| Crystal | Symmetry | System | Functional | Remark | Defect formation energy (effective), E_f^eff, for the on-stoichiometry crystal at 300 °C [eV] |
|---|---|---|---|---|---|
| vanadium trialuminide | I4/mmm | Al–V vacancy pair, D0_22 structure | RPBE | the same calculation in r2SCAN missed its lab check on diffusion in compounds; uses lower magnetic states in which it wasn't relaxed | 2.59 |